Simulation summary

Si-O bond breaking by HF(aq) in SiO₂ modeled as a Si(OH)₂F-OSi(OH)₃ cluster, no additional explicit waters, 1 M etchant, associative pathway by r²SCAN-D4/SMD//B3LYP-D4 (remark: this method missed its lab check) → Gibbs free energy of activation ΔG‡ at 25 °C for the greatest climb from the reactants or any previously reached minimum 87.2 kJ mol⁻¹, log10 of the per-bond transition state theory rate in s⁻¹ at 25 °C in 1 M etchant -2.5
aqueous hydrolysis of the Si–O bond in the Sn silicate model cluster Si(OH)₃-OSn(OH)₃ with the assistance of H₃PO₄, with 3 extra explicit water molecules and 1 M etchant, via an associative route other than the lowest route identified by ωB97M-V/C-PCM//B3LYP-D4 (remark: this method missed its lab check; the metal has fewer neighbors than in many solids, so may react far more easily than its film; the metal may hold too few waters; forms with a further bridge, which can be much lower, were left out) → Gibbs free energy of activation ΔG‡ at 25 °C for the greatest climb from the reactants or any previously reached minimum 68.3 kJ mol⁻¹
the aqueous cleavage of the Si-N bond of Si(NH2)2(OH)-N(SiH3)2 (a cluster model of silicon nitride) by H3PO4 with H3O⁺, 3 further explicit waters, etchant at 1 mol/L, its parts already together, an alternative to the lowest path found, associative path by PBE0-D3(BJ)/SMD//B3LYP-D4 (remark: this method missed its lab check; ωB97M-V's Si-N barriers are far below those from measured etch rates) → Gibbs free energy of activation ΔG‡ at 25 °C for the greatest climb from the reactants or any previously reached minimum 40.4 kJ mol⁻¹
water-induced Si–O bond rupture in a low-κ organosilicate modeled as a Si(CH₃)(OH)₂-OH cluster in aqueous solution, +3 explicit H2O, pure H2O, associative by DLPNO-CCSD(T)/CBS//B3LYP-D4 plus ωB97M-V/SMD solvation (remark: this method missed its lab check) → Gibbs free energy of activation ΔG‡ at 25 °C for the greatest climb from the reactants or any previously reached minimum 122.4 kJ mol⁻¹, log10 of the reaction rate per bond in 1/s from the Eyring equation for pure water at 25 °C -8.7
neutral hydrolysis of the Si–O bond in the Al silicate model cluster SiF₃-OAl(OH)₂(H₂O) in water, +3 explicit H2O, pure H2O, associative by PBE0-D3(BJ)/SMD//B3LYP-D4 (remark: this method missed its lab check; the metal has fewer neighbors than in many solids, so may react far more easily than its film; the metal may hold too few waters; forms with a further bridge, which can be much lower, were left out) → Gibbs free energy of activation ΔG‡ at 25 °C for the greatest climb from the reactants or any previously reached minimum 45.1 kJ mol⁻¹, log10 of the reaction rate per bond in 1/s from the Eyring equation for pure water at 25 °C 4.9
HF₂⁻ attack, with NH₄⁺, on the Si-Si bond of SiH(OH)-Si in water, at an edge site of a ten-atom Si cluster capped with H that models a Si(100) surface, 3 additional explicit water molecules, 1 M preassociated etchant, associative pathway by r²SCAN-D4/SMD//B3LYP-D4 (remark: this method missed its lab check) → Gibbs free energy of activation ΔG‡ at 25 °C for the greatest climb from the reactants or any previously reached minimum 62.7 kJ mol⁻¹, base-10 logarithm of the per-bond Eyring rate in s⁻¹ at 25 °C and a pre-associated etchant concentration of 1 mol L⁻¹ 1.8
Ge-O bond breaking by HF(aq) in GeO modeled as a Ge(OH)-OGeOH cluster, +3 explicit H2O, 1 M etchant, associative route, 2nd alternative to the lowest route found by ωB97M-V/SMD//B3LYP-D4 (remark: this method missed its lab check; rough, as a constrained structure stands in for a saddle) → Gibbs free energy of activation ΔG‡ at 25 °C for the greatest climb from the reactants or any previously reached minimum 29.0 kJ mol⁻¹
hydrolysis of the Ge–Si bond in the SiGe cluster model GeH₂(SiH₃)-SiH₃ by H2O in aqueous solution, neat H₂O, 2 added explicit H₂O, direct route other than the lowest-lying one located, no intermediate adduct by LC-ωPBE-D3(BJ)/SMD//B3LYP-D4 (remark: this method missed its lab check; ωB97M-V's barriers for Ge and SiGe are far above those from measured etch rates) → Gibbs free energy of activation ΔG‡ at 25 °C for the greatest climb from the reactants or any previously reached minimum 226.6 kJ mol⁻¹
the aqueous cleavage of the Si-N bond of Si(NH2)3-NHSiH3 (a cluster model of silicon nitride) by HF with H3PO4, 3 further explicit waters, etchant at 1 mol/L, its parts already together, associative path by PBE0-D3(BJ)/SMD//B3LYP-D4 (remark: this method missed its lab check; probably overstates the barrier, as another protonated group would leave first; a deeper minimum may come first, from which it would be higher; ωB97M-V's Si-N barriers are far below those from measured etch rates) → Gibbs free energy of activation ΔG‡ at 25 °C for the greatest climb from the reactants or any previously reached minimum 45.8 kJ mol⁻¹, base-10 logarithm of the per-bond Eyring rate in s⁻¹ at 25 °C and a pre-associated etchant concentration of 1 mol L⁻¹ 4.8
reaction of F⁻ with SiF₃-CH₂F in water that breaks the Si-C bond (cluster model of an as-made or post-plasma low-k film), microsolvated by 3 extra waters, 1 mol/L etchant, associative route by LC-ωPBE-D3(BJ)/SMD//B3LYP-D4 (remark: this method missed its lab check) → Gibbs free energy of activation ΔG‡ at 25 °C for the greatest climb from the reactants or any previously reached minimum 120.0 kJ mol⁻¹, log10 of the per-bond transition state theory rate in s⁻¹ at 25 °C in 1 M etchant -8.2
F⁻ attack on a Si(OH)F₂-GeH₃ cluster representing SiGe with Si–Ge bond rupture in aqueous medium, microsolvated by 3 extra waters, 1 mol/L etchant, associative route by PBE0-D3(BJ)/SMD//B3LYP-D4 (remark: this method missed its lab check; ωB97M-V's barriers for Ge and SiGe are far above those from measured etch rates) → Gibbs free energy of activation ΔG‡ at 25 °C for the greatest climb from the reactants or any previously reached minimum 50.6 kJ mol⁻¹, log10 of the per-bond transition state theory rate in s⁻¹ at 25 °C in 1 M etchant 3.9
Si-N cleavage reaction in the SiN_x wet etch by aqueous HF (model cluster Si(NH₂)₃-NH₂), microsolvated by 4 extra waters, 1 mol/L etchant, associative route by LC-ωPBE-D3(BJ)/SMD//B3LYP-D4 (remark: this method missed its lab check; ωB97M-V's Si-N barriers are far below those from measured etch rates) → Gibbs free energy of activation ΔG‡ at 25 °C for the greatest climb from the reactants or any previously reached minimum 23.6 kJ mol⁻¹, log10 of the per-bond transition state theory rate in s⁻¹ at 25 °C in 1 M etchant 8.7
aqueous oxidation of the Ge-Ge bond of GeH-Ge at a corner of a ten-atom cage cut from germanium and capped with H, as on a (111) face (a cluster model of germanium) by HO2⁻, alternative to the lowest reaction path found, via single-step oxidation, 3 extra explicit waters, c(etchant) = 1 mol/L by ωB97M-V/SMD//B3LYP-D4 (remark: this method missed its lab check; probably too high, as this functional overestimates saddles with a long O-O bond; ωB97M-V's barriers for Ge and SiGe are far above those from measured etch rates) → Gibbs free energy of activation ΔG‡ at 25 °C for the greatest climb from the reactants or any previously reached minimum 123.7 kJ mol⁻¹
the aqueous cleavage of the Si-Cl bond of Si(SiH3)3-Cl (a cluster model of silicon after a halogen's etch) by OH⁻, 2 further explicit waters, etchant at 1 mol/L, direct path with no adduct by ωB97M-V/C-PCM//B3LYP-D4 (remark: this method missed its lab check; rough, as its top isn't a saddle) → Gibbs free energy of activation ΔG‡ at 25 °C for the greatest climb from the reactants or any previously reached minimum 33.9 kJ mol⁻¹, log10 of the per-bond transition state theory rate in s⁻¹ at 25 °C in 1 M etchant 6.9
Mo-O bond breaking by H₂SO₄(aq) in MoO₃ modeled as a MoO₂(OH)-OMoO₂OH cluster, 3 additional explicit water molecules, 1 M preassociated etchant, incoming ligand binds to the metal first by ωB97M-V/SMD//B3LYP-D4 (remark: this method missed its lab check; the metal has fewer neighbors than in many solids, so may react far more easily than its film; the metal may hold too few waters; ωB97M-V's barriers on metals are below measured ones; forms with a further bridge, which can be much lower, were left out) → Gibbs free energy of activation ΔG‡ at 25 °C for the greatest climb from the reactants or any previously reached minimum 39.6 kJ mol⁻¹, base-10 logarithm of the per-bond Eyring rate in s⁻¹ at 25 °C and a pre-associated etchant concentration of 1 mol L⁻¹ 5.8
Si–O bond cleavage in Si(OH)₃-OSiH₃ (a cluster model of SiO₂) by OH⁻ in aqueous solution, microsolvated by 6 extra waters, 1 mol/L etchant, associative route by ωB97M-V/C-PCM//B3LYP-D4 (remark: this method missed its lab check) → Gibbs free energy of activation ΔG‡ at 25 °C for the greatest climb from the reactants or any previously reached minimum 56.1 kJ mol⁻¹, log10 of the per-bond transition state theory rate in s⁻¹ at 25 °C in 1 M etchant 3.0
Ga-N bond breaking by HF(aq) in GaN modeled as a GaCl₂(H₂O)-NH₂ cluster, 3 additional explicit water molecules, 1 M etchant, pathway in which the metal first binds the incoming group by ωB97M-V/C-PCM//B3LYP-D4 (remark: this method missed its lab check; the metal has fewer neighbors than in many solids, so may react far more easily than its film; the metal may hold too few waters; ωB97M-V's barriers on metals are below measured ones) → Gibbs free energy of activation ΔG‡ at 25 °C for the greatest climb from the reactants or any previously reached minimum 47.6 kJ mol⁻¹, log10 of the per-bond transition state theory rate in s⁻¹ at 25 °C in 1 M etchant 4.5
the aqueous oxidation of the Si-Si bond of SiHF2-SiH3 (a cluster model of silicon) by H2O2 with HCl, 3 further explicit waters, etchant at 1 mol/L, its parts already together, multistep oxidation by DLPNO-CCSD(T)/CBS//B3LYP-D4 plus ωB97M-V/SMD solvation (remark: this method missed its lab check) → Gibbs free energy of activation ΔG‡ at 25 °C for the greatest climb from the reactants or any previously reached minimum 78.0 kJ mol⁻¹, base-10 logarithm of the per-bond Eyring rate in s⁻¹ at 25 °C and a pre-associated etchant concentration of 1 mol L⁻¹ -0.9
F⁻ attack on a SiH₂(GeH₃)-GeH₃ cluster representing SiGe with Si–Ge bond rupture in aqueous medium, no additional explicit waters, 1 M etchant, associative pathway by ωB97M-V/C-PCM//B3LYP-D4 (remark: this method missed its lab check; rough, as its top isn't a saddle; with so few waters the barrier may be far off; ωB97M-V's barriers for Ge and SiGe are far above those from measured etch rates) → Gibbs free energy of activation ΔG‡ at 25 °C for the greatest climb from the reactants or any previously reached minimum 31.4 kJ mol⁻¹, log10 of the per-bond transition state theory rate in s⁻¹ at 25 °C in 1 M etchant 7.3
the aqueous cleavage of the Si-N bond of Si(OH)3-NHSiH3 (a cluster model of silicon nitride) by acid hydrolysis with H3O⁺, 1 further explicit water, etchant at 1 mol/L, associative path by ωB97M-V/C-PCM//B3LYP-D4 (remark: this method missed its lab check; with so few waters the barrier may be far off; ωB97M-V's Si-N barriers are far below those from measured etch rates) → Gibbs free energy of activation ΔG‡ at 25 °C for the greatest climb from the reactants or any previously reached minimum 19.7 kJ mol⁻¹, log10 of the per-bond transition state theory rate in s⁻¹ at 25 °C in 1 M etchant 9.3
H₃O⁺-assisted cleavage of the Si–O bond by H₃PO₄ in water for the Si(OSiH₃)F₂-OSiH₃ cluster model of SiO₂, 3 additional explicit water molecules, 1 M preassociated etchant, associative pathway by LC-ωPBE-D3(BJ)/SMD//B3LYP-D4 (remark: this method missed its lab check) → Gibbs free energy of activation ΔG‡ at 25 °C for the greatest climb from the reactants or any previously reached minimum 70.7 kJ mol⁻¹, base-10 logarithm of the per-bond Eyring rate in s⁻¹ at 25 °C and a pre-associated etchant concentration of 1 mol L⁻¹ 0.4
aqueous cleavage of the Si-Sb bond of Si(OH)3-SbH2 (a cluster model of antimony-doped silicon) by F⁻, microsolvated by 3 extra waters, 1 mol/L etchant, associative route by ωB97M-V/SMD//B3LYP-D4 (remark: this method missed its lab check) → Gibbs free energy of activation ΔG‡ at 25 °C for the greatest climb from the reactants or any previously reached minimum 36.8 kJ mol⁻¹, log10 of the per-bond transition state theory rate in s⁻¹ at 25 °C in 1 M etchant 6.3, log_10 of the per-bond second-order Eyring rate constant (M⁻¹ s⁻¹) at 25 °C in the dilute limit 6.3
Si-Si bond cleavage in SiH₂(SiH₃)-SiH₃ (a cluster model of silicon) by F⁻ in aqueous solution, microsolvated by 2 extra waters, 1 mol/L etchant, associative route by r²SCAN-D4/SMD//B3LYP-D4 (remark: this method missed its lab check; rough, as its top isn't a saddle) → Gibbs free energy of activation ΔG‡ at 25 °C for the greatest climb from the reactants or any previously reached minimum 90.2 kJ mol⁻¹, log10 of the per-bond transition state theory rate in s⁻¹ at 25 °C in 1 M etchant -3.0
Si(GeH₃)₃-H cluster modelling SiGe, with its Si-H bond oxidized by H₂O₂ + F⁻ in aqueous solution, alternative pathway (not the lowest found), stepwise oxidation, +3 explicit H2O, 1 M etchant preassociated by ωB97M-V/C-PCM//B3LYP-D4 (remark: this method missed its lab check) → Gibbs free energy of activation ΔG‡ at 25 °C for the greatest climb from the reactants or any previously reached minimum 126.2 kJ mol⁻¹
aqueous oxidation of the Si-Sb bond of Si(OH)3-SbH2 (a cluster model of antimony-doped silicon) by peracetic acid, 3 further explicit waters, etchant at 1 mol/L, a third alternative to the lowest path found, multistep oxidation by LC-ωPBE-D3(BJ)/SMD//B3LYP-D4 (remark: this method missed its lab check; rough, as a constrained structure stands in for a saddle) → Gibbs free energy of activation ΔG‡ at 25 °C for the greatest climb from the reactants or any previously reached minimum 107.2 kJ mol⁻¹
oxidation of the Ge–Si bond in SiGe (modeled as a Ge(SiH₃)₃-SiH₃ cluster) by H₂O₂ together with F⁻ in aqueous solution, 3 further explicit waters, etchant at 1 mol/L, its parts already together, a third alternative to the lowest path found, multistep oxidation by r²SCAN-D4/SMD//B3LYP-D4 (remark: this method missed its lab check; ωB97M-V's barriers for Ge and SiGe are far above those from measured etch rates) → Gibbs free energy of activation ΔG‡ at 25 °C for the greatest climb from the reactants or any previously reached minimum 63.8 kJ mol⁻¹
oxidative attack of H₂SO₅ on the Si–Ge bond of the SiH(GeH₃)(OH)–GeH₃ cluster model of SiGe in water, stepwise oxidation mechanism, with 3 additional explicit waters, etchant as a preformed complex at 1 M by LC-ωPBE-D3(BJ)/SMD//B3LYP-D4 (remark: this method missed its lab check; ωB97M-V's barriers for Ge and SiGe are far above those from measured etch rates) → Gibbs free energy of activation ΔG‡ at 25 °C for the greatest climb from the reactants or any previously reached minimum 109.7 kJ mol⁻¹, base-10 logarithm of the per-bond Eyring rate in s⁻¹ at 25 °C and a pre-associated etchant concentration of 1 mol L⁻¹ -6.4